Computed values

* OH-terminated amorphous HfO₂ (6.7 OH nm⁻²), reaction CH3S* + H* → MeSH at a full inhibitor layer of methanethiol (bound by MeSH + OH* → CH3S* + H2O; 3.3 per nm²), A = 1.19 nm² per cell: transition-state theory on ωB97M-V//r2SCAN+rVV10 (remark: r2SCAN+rVV10 missed its lab check on layers' densities and losses; an unconfirmed saddle; one patch of a glass that a learned potential made; with estimated vibrations) Arrhenius activation energy of the forward reaction (250 °C) 0.97 eV, log10 of the rate constant of the forward reaction in s⁻¹ (250 °C) 4.2, log10 of the reverse rate constant in s⁻¹ (250 °C) 12.1
* gas-phase dissociative electron attachment e⁻ + BMe(OtBu) → B(OtBu) + CH3⁻: ωB97M-V//ωB97X-D3(BJ) (remark: not checked against measurements) thermochemical threshold energy at 0 K 2.17 eV
* Si(111), with one H on each top Si atom, etch step (*Si)3SiH + HF(g) + NH3(g) → (*Si)3SiF + H2(g) + NH3(g) (HF replacing H, with NH3 as the proton's relay), 1.15 nm² cell: RPBE//r2SCAN+rVV10 (remark: r2SCAN+rVV10 missed its lab check on barriers) activation barrier (from the adsorbed state) 0.97 eV, transition-state energy (relative to the separated reactants) 0.61 eV, reverse barrier (from the adsorbed products) 1.47 eV
* Rh(acac)2* → Rh(acac)* + acac* on Rh(111), acac: acetylacetonate: harmonic transition-state theory on rev-vdW-DF2 (remark: this method missed its lab check on barriers; DFT didn't follow the whole path) log10 of the forward rate constant in s⁻¹ (200 °C) 2.2, log10 of the forward rate constant in s⁻¹ (300 °C) 4.4, log10 of the forward rate constant in s⁻¹ (400 °C) 5.8, log10 of the backward rate constant in s⁻¹ (300 °C, per site at unit coverages) 9.2
* breakdown of CH₂NH already adsorbed on ruthenium (0001) into CH₂* and NH*: RPBE//rev-vdW-DF2 (remark: not checked against measurements) reaction energy (each species adsorbed separately) -0.73 eV
* Ni(Me-amd) adsorbed on Al/Ni-terminated NiAl(110) precovered with 12.8 Al per nm², 0.94 nm² cell, Me-amd: N,N'-dimethylacetamidinate: rev-vdW-DF2 shortest bond from adsorbate Ni to surface Al 2.49 Å, shortest bond from adsorbate N to surface Al 1.88 Å, longest C-N bond length within the adsorbate 1.46 Å, C-C bond length within the adsorbate 1.51 Å, Ni-N bond length within the adsorbate 2.02 Å
* the reaction CNH2* → NH2* + C* on Mo/N-terminated β-Mo2N(001): optB88-vdW//rev-vdW-DF2 (remark: not checked against measurements) reaction energy (each species adsorbed separately) -0.92 eV
* fluorinated anatase TiO₂(101), with 10.3 F per nm², reaction Ti* + F* + CH4(g) → Ti(CH3)* + HF(g) at a top Ti atom (originally bonded to 4 O and 2 F), surface area of 1.16 nm² per cell: HSE06-D3(BJ)//r2SCAN+rVV10 (remark: not checked against measurements; a state may be metastable) reaction energy of the ligand's uptake 1.76 eV
* BeSe in F4̄3m, γ-line for a rigid shift of 1/2[11̄0] on the (111) plane, shuffle set: HSE06 on r2SCAN geometries (remark: not checked against measurements) unstable stacking fault energy (also relaxed sideways) 1342 mJ/m²
* antipolar Pbca phase of HfO₂ with La and Ta substituted on 3.12% and 3.12% of the cation sites, respectively, σ = 0, single SQS configuration, Hf₃₀LaTaO₆₄: r2SCAN+rVV10 volume per cation site 33.17 Å³
* amorphous InGaZnO4 of low density (5.24 g/cm³), H atom (of a hydroxyl; nearest O at 1.005 and 1.59 Å; its O has Zn at 1.91 Å (which has 4 O), Zn at 2.03 Å (4 O)) at interstitial H (charge -1; as a hydroxyl; nearest metals Zn at 2.4 Å, Zn at 2.4 Å, Ga at 2.6 Å, In at 2.9 Å and In at 3.5 Å): HSE06 on r2SCAN geometries (remark: such values missed their lab check, which had only other elements; a learned potential made the glass; it may ionize in a larger cell; metals trap two of the electrons, and in HSE06 such forms are almost never as stable as charge +1) quadrupole coupling C_Q of ²H 0.184 MHz, field-gradient asymmetry η 0.06
* isolated neutral Cl–As diatomic system, most stable electronic state found, E = 0 for the dissociated atoms: scalar-relativistic PBE0 (remark: not checked against measurements) interaction energy (1.1 Å apart) 62.87 eV, interaction energy (1.2 Å apart) 39.89 eV, interaction energy (1.3 Å apart) 24.33 eV, interaction energy (1.4 Å apart) 13.98 eV, interaction energy (1.5 Å apart) 7.218 eV, interaction energy (1.6 Å apart) 2.866 eV
* a free-standing (001) film of 4 cation layers cut from polar orthorhombic (Pca21) Hf0.5Zr0.5O2, polar axis c, Hf and Zr in alternate planes, bare, faces named by its polarization as cut: HSE06 on r2SCAN+rVV10 geometries (remark: not checked against measurements; the film left that phase as it relaxed, and what it became depends on the search; the k-mesh can miss a band edge) ionisation energy (polarization's positive face) 8.05 eV, ionisation energy (polarization's negative face) 8.05 eV, electron affinity (polarization's positive face) 2.83 eV, electron affinity (polarization's negative face) 2.84 eV, calculated band gap (counting any surface states) 5.22 eV
* amorphous oxide of In and Ga in the atomic ratio 3:1, O atom (bonded to 2 In and 1 Ga; to 3 In and 1 Ga without the defect; 2.92 Å from the defect) at interstitial H (charge +1; as a hydroxyl; nearest metals In at 2.4 Å, Ga at 2.7 Å, In at 2.7 Å, In at 2.8 Å and In at 2.9 Å): LAK on r2SCAN geometries (remark: such values missed their lab check; a learned potential made the glass) quadrupole coupling C_Q of ¹⁷O 2.80 MHz
* isolated neutral P–Ba diatomic system, lowest unrestricted SCF solution located: scalar-relativistic CCSD(T) (remark: unlike r2SCAN's) net number of unpaired spins (0.35 Å apart) 3, net number of unpaired spins (1 Å apart) 1
* TiN(001)/a-SiO₂/TiN(001) stack with 1.7 extra O atoms per nm², Ti atom (bonded to 6 N at 2.10 to 2.14 Å; 4.2 Å into the electrode from the electrode's outer plane) in a stack: r2SCAN ΔSCF (remark: atoms' shifts narrowly missed their lab check; one small model of the interface) core-level Ti 2p3/2 binding energy (from the Fermi level, calibrated to one measured line) 455.09 eV, core-level Ti 2p binding-energy shift (relative to the mean line inside the electrode) -0.01 eV